Computed values

DFT-r2SCAN gives rhombohedral CdSc$_8$Hf$_3$Zr$_4$N$_{16}$ (R3m, rhombohedral) a formation energy of -1.96 eV per atom.
r2SCAN+rVV10 predicts that orthorhombic SiS$_2$F$_{12}$ (Pnnm, orthorhombic) has a computed band gap of 6.01 eV.
DFT-r2SCAN predicts that tetragonal Nb$_4$N$_5$ (I4/m, tetragonal) has a net magnetic moment of 0.00 μB per atom.
HSE06, with r2SCAN's spin-orbit correction gives trigonal CaSnWO$_6$ (P312, trigonal) (wavelength: 193, thickness: 2000, diameter: 80, bias: 5, gap: HSE06, bands: semilocal) a computed band gap in the photodiode of 4.06 eV.
DFT-PBEsol gives trigonal In$_2$Pb (P-3m1, trigonal) a formation energy of 0.02 eV per atom.
DFT-HSE06 gives orthorhombic CsDySb$_2$Te$_5$ (Pnma, orthorhombic) (remark: 4f levels left out) a computed least direct gap of 0.92 eV.
r2SCAN+rVV10 predicts that orthorhombic Sr$_9$Mg$_4$AgBi$_9$ (Pmc2$_1$, orthorhombic) has a density of 6.14 g/cm³, an energy above competing phases of 5 meV/atom and a cohesive energy of 3.14 eV/atom.
DFT-r2SCAN gives BaGa3AlThN6 (P1) a shear modulus of 60 GPa and a Young's modulus of 159 GPa.
DFT-r2SCAN predicts that the (20-21) facet of hexagonal Rh$_3$Sn$_2$Ge (P-62m, hexagonal) has a surface energy of 1.45 J/m².
Boltzmann equation in r2SCAN predicts that tetragonal ZrGeO$_4$ (I4$_1$/a, tetragonal) (temperature: 300) has a mean lattice thermal conductivity in r2SCAN at 300 K of 13.2 W/(m K), a lattice thermal conductivity in its worst direction at 300 K by the Boltzmann equation in r2SCAN of 9.53 W/(m K), a ratio of the best direction's lattice thermal conductivity to the worst's at 300 K by the Boltzmann equation in r2SCAN of 1.57, a mean width of the phonons, as a share of their frequency, at 300 K by the Boltzmann equation in r2SCAN of 1.10 % and a share of the lattice thermal conductivity that is tunnelling between modes at 300 K by the Boltzmann equation in r2SCAN of 3.00 %.
Experimentally, Ba2SnO4 (I4/mmm) has a density of 6.4 g/cm³ (nanostructure, experimental, nanocrystalline powder, hydrostatic in toluene). DFT-r2SCAN predicts that Ruddlesden-Popper Ba$_2$SnO$_4$ has a density of 6.60 g/cm³, an energy above competing phases of -30 meV/atom and a cohesive energy of 5.28 eV/atom.
r2SCAN+rVV10, harmonic gives orthorhombic InCl$_2$F (Immm, orthorhombic) a lowest optical phonon at Γ (negative if imaginary) by r2SCAN of 106 cm⁻¹, a highest phonon at Γ without the LO shift by r2SCAN of 503 cm⁻¹, a lowest phonon among the waves that double the cell (negative if imaginary) by r2SCAN of 29 cm⁻¹, a most imaginary phonon (negative, or 0 if there is none) by r2SCAN of -17 cm⁻¹ and a top of the phonon spectrum by r2SCAN of 573 cm⁻¹.
derived from AMSET without the carriers' screening of phonons (r2SCAN's bands fitted to HSE06's, with spin-orbit coupling), and from the phonons' Boltzmann equation (r2SCAN) predicts that Sr6GeN2Se (Pmn21) (temperature: 300) has a peak figure of merit with holes at 600 K for the lattice scaled from 300 K of 0.26.
DFT-PBEsol predicts that orthorhombic LiMgCoB$_6$ (Pmma, orthorhombic) has a bulk modulus of 182 GPa.
DFT-r2SCAN predicts that rhombohedral Sr$_3$SnS$_4$ (R-3m, rhombohedral) has a bulk modulus of 54 GPa.
r2SCAN's bands fitted to HSE06's (with spin-orbit coupling) gives Y3AlPo6 (Cmc21) (temperature: 900, bands: hse06, carriers: holes, doping: 19) a band gap of the bands used, in HSE06 with spin-orbit coupling of 0.80 eV.
DFT-PBEsol predicts that tetragonal SrRh$_2$B$_3$ (I4/mmm, tetragonal) has a volume of 13.2 Å³ per atom.
r2SCAN+rVV10 predicts that HfTiO2S2 (P21) has a volume of 14.1 Å³ per atom.
DFT-HSE06 predicts that tetragonal SrLaAlO$_4$ (I4mm, tetragonal) has a volume of 12.6 Å³ per atom.
r2SCAN+rVV10 predicts that triclinic Tl$_2$PdAs$_4$Se$_8$ (P-1, triclinic) has a bulk modulus of 24 GPa.
DFT-r2SCAN predicts that rhombohedral RhBO$_3$ (R-3c, rhombohedral) has a formation energy of -1.76 eV per atom.
vdW-DF-cx predicts that trigonal Na$_2$PdC$_2$ (P-3m1, trigonal) has a formation energy of 0.07 eV per atom.
DFT-r2SCAN predicts that Sc6HfZr6TaN16 (R-3m) has a net magnetic moment of 0.00 μB per atom.
r2SCAN+rVV10 predicts that Cs4Pb3Ge (P-43n) has a volume of 46.6 Å³ per atom.
Boltzmann equation in PET-MAD, on a structure that the potential relaxed and DFT didn't gives rhombohedral ZnAl$_4$ON$_4$ (R3m, rhombohedral) (temperature: 300, grain: 20) a mean lattice thermal conductivity in grains of 20 nm at 300 K by the Boltzmann equation in a learned potential of 17.54 W/(m K).
DFT-r2SCAN gives the (011) facet of orthorhombic Mg$_2$TiB$_6$ (Pbam, orthorhombic) a surface energy of 2.30 J/m².
r2SCANh gives half-Heusler LaAuPb a net magnetic moment of 0.00 μB per atom.
DFT-r2SCAN predicts that hexagonal Mg$_4$Ga$_2$SiB$_2$ (P-6m2, hexagonal) has a formation energy of -0.03 eV per atom.
DFT-r2SCAN predicts that the (11-22) facet of trigonal Sr$_3$TiV$_2$O$_9$ (P-3m1, trigonal) has a surface energy of 1.30 J/m².
r2SCAN0 gives cubic La$_2$W$_3$O$_{12}$ (Ia-3d, cubic) a volume of 21.8 Å³ per atom.
DFT-r2SCAN predicts that Y6C2O2N (C2/m) has a volume of 16.7 Å³ per atom.
HSE06, on the structure from r2SCAN+rVV10, of the electrons alone, at long wavelengths gives orthorhombic Sb$_2$S$_5$ (Ama2, orthorhombic) a refractive index in HSE06 of 2.513 and a birefringence in HSE06 of 0.332.